DFT results

Zn-O bond cleavage in Zn(OH)(H2O)2-OIn(OH)2(H2O) (a cluster model for In, Ga, Zn or Sn oxides such as IGZO or ITO) by aqueous H3PO4, 3 additional explicit waters, etchant concentration 1 mol/L, via initial coordination of the entering group to the metal / r²SCAN-D4/SMD//B3LYP-D4 (remark: this method missed its lab check; the change with temperature is unreliable; the metal has fewer neighbors than in many solids, so may react far more easily than its film; the metal may hold too few waters; ωB97M-V's barriers on metals are below measured ones; forms with a further bridge, which can be much lower, were left out) / log10 of the pseudo-first-order Eyring rate constant per bond in s⁻¹ at 80 °C and 1 mol/L etchant: 8.1 / log10 of the pseudo-first-order Eyring rate constant per bond in s⁻¹ at 160 °C and 1 mol/L etchant: 8.9
vacancy-compensated Ga-doped ZrO2 (monoclinic, P21/c) with 6.25% Ga on cation sites and 1.56% vacancies on O sites, epitaxially strained to the (111) plane of the polar phase at +2% biaxial strain, in its own lowest-energy orientation, single Zr30Ga2O63 SQS / r²SCAN+rVV10 / cell volume normalised by the number of cation sites: 33.74 Å³ / σin-plane, mean (+ tensile, − compressive): -2.0 GPa
appearance of I⁺ from gaseous GeFI3 under electron impact (co-products: GeFI2 + 2 e⁻) / ωB97M-V//ωB97X-D3(BJ) (remark: not checked against measurements) / thermochemical reaction threshold ΔE(0 K): 12.63 eV
Cr-doped tetragonal (P42/nmc) Hf0.5Zr0.5O2 with Cr on 18.8% of cation sites and compensating vacancies on 4.69% of O sites, zero external stress, random alloy modelled by one Hf13Zr13Cr6O61 SQS / DFT (PBEsol) (remark: not checked against measurements; the tetragonal cell is distorted, and is tetragonal only on average; the gap is narrow, which makes responses unsure) / average ion-clamped dielectric constant ε∞: 5.63
Ti(CH3CH(CH3)O)4 adsorbed on N/Ti-terminated TiN(100) / r²SCAN+rVV10//rev-vdW-DF2 (remark: the same calculation in rev-vdW-DF2 missed its lab check) / adsorbate binding energy (negative = attractive): -4.61 eV / ΔEf [Ti(s), CH4(g), H2O(g), H2(g) reference]: 0.47 eV
a-HfO2 functionalized with OH at 6.7 groups/nm², surface Hf atom (bonded to 6 O, and to N of the adsorbate; 3.8 Å below the adsorbate-free surface's top heavy atom) beside intact adsorbed benzotriazole, surface coverage 0.84 nm⁻² / r²SCAN ΔSCF on r²SCAN+rVV10 geometries (remark: its lab check passed, but had no case like this; one small patch, and a learned potential made the glass; less sure for a transition metal in a compound) / ΔBE(Hf 4f7/2) vs. the substrate peak: -0.25 eV / initial-state contribution to the Hf 4f7/2 core-level shift relative to the substrate peak: -0.29 eV / final-state contribution to the Hf 4f7/2 core-level shift relative to the substrate peak: 0.04 eV
amorphous indium gallium oxide (In:Ga = 1:5 in atomic ratio) with interstitial hydrogen, number of atoms: 180, sample index: 2 / DD-PBE0 (remark: a learned potential made the glass; not checked against measurements) / (+1/-1) CTL below the CBM (minimum-energy site for each charge, hydridic H only at -1): 0.08 eV / thermodynamic (+1/-1) level measured downwards from the conduction band minimum, with the site optimized separately for each charge state: 0.38 eV
gas-phase reaction Sc(MeCp)3 + HF → Sc(MeCp)2F + MeCpH / r²SCAN-D4//PBE0-D3(BJ) (remark: not checked against measurements) / enthalpy of reaction at 298 K: -114.7 kJ mol⁻¹
the gas-phase dissociative ionization e⁻ + PCl → P + Cl⁺ + 2 e⁻ / r²SCAN-D4//ωB97X-D3(BJ) (remark: not checked against measurements) / thermochemical reaction threshold ΔE(0 K): 16.53 eV
L11 PtCu (R-3m), (10-11) top surface, current in that plane and perpendicular to [-12-10], single crystal with fully diffuse surfaces / r²SCAN + a Boltzmann size-effect model (remark: not checked against measurements; its bulk resistivity comes from a calculation that missed its lab check) / resistivity of a 5 nm wide square wire at 295 K: 38.3 μΩ cm / resistivity of a 10 nm wide square wire at 295 K: 21.3 μΩ cm / resistivity of a 20 nm wide square wire at 295 K: 12.8 μΩ cm
HBr on β-Si3N4(0001) with surface coverages of 6.0 NH2/nm² and 6.0 NH/nm², intact molecule, surface coverage 0.67 nm^-2 / r²SCAN+rVV10 (remark: at best metastable, as a reacted form is lower in r2SCAN+rVV10) / minimum non-bonding separation of adsorbate Br from surface N: 3.26 angstrom / largest change in bromine-hydrogen bond length on adsorption: 0.005 angstrom
orthorhombic zirconia (ZrO2) (Pca2_1), substitutional Rh impurity at the Zr site / DD-RSH-CAM / spectral width of the emission at T = 300 K (h⁺ capture, initial q = -2): 0.77 eV
isolated neutral Mg–Cr atom pair, different orbitals for different spins, lowest state found / scalar-relativistic r²SCAN / difference between the numbers of majority- and minority-spin electrons at 0.45 Å: 2 / difference between the numbers of majority- and minority-spin electrons at 0.5 Å: 2 / difference between the numbers of majority- and minority-spin electrons at 0.6 Å: 2 / difference between the numbers of majority- and minority-spin electrons at 0.7 Å: 2 / difference between the numbers of majority- and minority-spin electrons at 0.8 Å: 2 / difference between the numbers of majority- and minority-spin electrons at 0.9 Å: 2
CuAu-type InGaAs2, H interstitial adjacent to a missing In atom, In and Ga in alternate (001) planes (the real alloy is mostly random), charge -2, atom: Ga with 4 As at 2.44 to 2.52 Å, 4.1 Å from the defect / PBEsol ΔSCF on r²SCAN geometries (remark: such values missed their lab check, which had only other elements; one k-point can split like atoms by about 0.3 eV) / Ga 2p core-level binding energy shift from the defect-free crystal: -0.54 eV
tetragonal GeSi3 (P-4m2), C interstitial, ordered alloy / DD-RSH-CAM (remark: a lower state may be missing; this method missed its lab check on levels) / PL FWHM (300 K, electron capture, initial charge +1): 0.19 eV
N_O in amorphous In-Ga-Zn-O (In:Ga:Zn = 3:1:1), defect of charge 0, nitrogen–indium bonds 2.12, 2.17 and 2.20 Å long / DFT (r2SCAN) (remark: a learned potential made the glass) / Bader charge of that N: -1.12 e